Simulation summary

With HSE06, we obtain for MoAl (001) (space group Fd3̄m) (9.3 Å thick film) (remark: doubtful) a density of states within about 0.2 eV of the Fermi energy of 0.333 states/eV per atom. Calculations on a neutral vacancy on the barium sublattice (VBa) in Ba₂SrPt₇B₂ (space group C2/m) (cell size N_atoms = 36) with r2SCAN+rVV10 yield a density of states within about 0.4 eV of the Fermi energy of 0.271 states/eV per atom. Calculations on a neutral Zr vacancy in Zr2Ru3PdSi3 (space group Amm2) (36-atom cell) with r2SCAN yield an average outward movement of the atoms coordinating the defect site of -0.105 Å and a largest displacement magnitude among host-lattice atoms of 0.442 Å. With r2SCAN+rVV10, we obtain for a nanosheet of W₂SnTe₄Se₂ (remark: doubtful) a work function Φ of 4.99 eV. With PBEsol, we obtain for a neutral Na vacancy in NaMnSi2O6 (space group C2/c) (40-atom cell) a M_tot per cell of 15 Bohr magnetons and a largest single-site spin moment (m_max) of 3.194 Bohr magnetons. With OFR2, we obtain for Ag substituting for Mg (next to 3 Mg, 3 Sn and 8 Y) in Mg3Y4Sn (space group R-3m) (1 in 12) a density of states within about 0.4 eV of the Fermi energy of 0.787 states/eV per atom. With HSE06, we obtain for CaAg₂In (101̄0) (space group P6₃/mmc) (8.2 Å thick film) a work function Φ of 3.36 eV. With PBEsol+DMFT, we obtain for a neutral vacancy on the platinum sublattice (VPt) (5-fold site) in Y₂CrPt₃Si₄ (space group P4̄m2) (cell size N_atoms = 30) a largest long-lived d-shell local moment in the paramagnetic state of 2.825 Bohr magnetons and a maximum equal-time d-shell moment of 3.235 Bohr magnetons. With rev-vdW-DF2, we obtain for Pb substituting for Ag in LaAu4Ag2 (space group I4/mmm) (12.5% Pb) a density of states within about 0.4 eV of the Fermi energy of 0.434 states/eV per atom. Calculations on ordered PtSe₀.₅S₁.₅ (space group P3̄m1) with HSE06+D3(BJ) (remark: doubtful: it includes the strain energy of another functional's geometry) yield an energy of mixing ΔE_mix (reference states: PtS₂ and PtSe₂, both in space group P3̄m1) of 5.260 meV/atom. With DD-r2SCANH, we obtain for a neutral vacancy on the bromine sublattice (VBr) in Rb₂CdCl₂Br₂ (space group I4/mmm) (cell size N_atoms = 35) (remark: doubtful: the k-mesh, or the interpolation on it, may be too coarse) a calculated maximum gap around the Fermi energy of 4.058 eV. Calculations on Co₂Se₃ (space group R3̄c) with SevenNet-0 (machine-learned potential) yield a bulk elastic modulus of 104 GPa.